First-principles data

Formula; System; Method; Remark; O 1s XPS binding-energy shift from the element's mean in the defect-free film (24-site average) [eV]; O 1s core-level binding energy shift relative to the O average in the defect-free film (minimum over 24 sites) [eV]; Highest O 1s core-level shift among 24 sites, relative to the mean O 1s binding energy of the defect-free film [eV]; Mean core-level binding-energy shift ΔEB of O 1s (3 sites bonded to 2 In and 1 Ga, zero at the O average of the defect-free film) [eV]; Average O 1s chemical shift for oxygen bonded to 1 In, 1 Ga and 1 Zn (6 sites, relative to the mean oxygen binding energy in the defect-free film) [eV]; Average O 1s chemical shift for oxygen bonded to 1 In, 1 Ga and 2 Zn (3 sites, relative to the mean oxygen binding energy in the defect-free film) [eV]
low-density a-InGaZnO₄ model with ρ = 5.53 g·cm⁻³; "O atom (of those within 4 Å) whose 1s level changes most at an O vacancy holding one H (charge -1; with two electrons trapped on metals)"; r²SCAN ΔSCF; "not checked against measurements; a learned potential made the glass; without the cell's charged background, about 0.2 eV higher per unit of positive charge; some sites may ionize in a larger cell; some sites aren't minima in HSE06; some sites include a lasting rearrangement of the glass; most sites are probably less stable than at charge +1"; -0.25; -1.27; 0.91; -0.38; -0.56; -0.14